| compound | system | theory | remark | result |
|---|---|---|---|---|
| OH-terminated a-WO3 (4.1 OH/nm²) as a model for tungsten native oxide | reaction C5H13O3Si* + H* → C5H14O3Si at a full inhibitor layer of trimethoxy(propyl)silane (bound by Si(nPr)(OMe)3 + H* → SiC5H13O2* + CH4O; 2.0 per nm²), 1.46 nm² cell | transition-state theory on optB88-vdW//r2SCAN+rVV10 | r2SCAN+rVV10 missed its lab check on layers' densities and losses; one patch of a glass that a learned potential made; other bonds change too; the reference surface relaxed to a lower form | Arrhenius activation energy of desorption of the gaseous product (250 °C) 1.91 eV; log10 of the rate constant of desorption of the gaseous product in s⁻¹ (250 °C) 2.0 |
| bare ruthenium(0001) | TiBr4 adsorbed on a full inhibitor layer of aniline (bound by aniline → C6H6N* + ½ H2; 1.9 per nm²), less one molecule per cell,, 1.57 nm² cell | transition-state theory on r2SCAN+rVV10 | not checked against measurements; a better pose may have been missed; with estimated vibrations | Arrhenius activation energy of molecular desorption (400 °C) 1.32 eV; log10 of the prefactor of molecular desorption in s⁻¹ (400 °C) 17.5; log10 of the rate constant of molecular desorption in s⁻¹ (250 °C) 4.8; log10 of the rate constant of molecular desorption in s⁻¹ (400 °C) 7.6; log10 of the rate constant of molecular desorption in s⁻¹ (550 °C) 9.4 |
| a-Al2O3 slab with 7.2 surface OH per nm² | reaction MoCl5 → MoCl4* + Cl* at a full inhibitor layer of phenylphosphonic acid (bound by PhPO3H2 + OH* → PC6H6O3* + H2O; 3.6 per nm²), less one molecule per cell,, 1.11 nm² cell, gas at 10 Pa | transition-state theory on HSE06-D3(BJ)//r2SCAN+rVV10 | not checked against measurements; an unconfirmed saddle; one patch of a glass that a learned potential made; the product can fall back, so it assumes a further step that takes 1 s; the reference layer relaxed to a lower form; the slab has a lower form; with estimated vibrations | log10 of the net rate per site in s⁻¹, ignoring competing reactions (250 °C) -20.1; log10 of the net rate per site in s⁻¹, ignoring competing reactions (400 °C) -18.7; log10 of the net rate per site in s⁻¹, ignoring competing reactions (550 °C) -17.8 |
| hydroxylated (0001) face of hexagonal La2O3 at an areal OH density of 10.0 nm⁻² | reaction [C4H9S]* + HfCl4 → Cl* + [C4H9S]HfCl3 at a full inhibitor layer of butanethiol (bound by BuSH + OH* → C4H9S* + H2O; 5.8 per nm²), less one molecule per cell,, 1.20 nm² cell, gas at 10 Pa | transition-state theory on optB88-vdW//r2SCAN+rVV10 | not checked against measurements; from a constrained structure, not a true saddle; other bonds change too; the slab has a lower form; the surface has many forms, and lower ones may exist; the true top may be higher; with estimated vibrations | log10 of the rate constant of the reaction from the adsorbed state in s⁻¹ (250 °C) 1.4 |